Calculated properties

## Ir2NiSi4Ti (space group Pm)
LDA results
remark: doubtful: it includes the strain energy of another functional's geometry
formation enthalpy: -0.44 eV/atom